DFT results

Cu2Au6Ag2Mn in C2/m, #12 was studied in HSE06 (remark: doubtful: it includes the strain energy of another functional's geometry), where its ΔH_mix relative to MnAu8Cu2 (C2/m) and MnAg8Cu2 (C2/m) equals -16.04 meV per atom.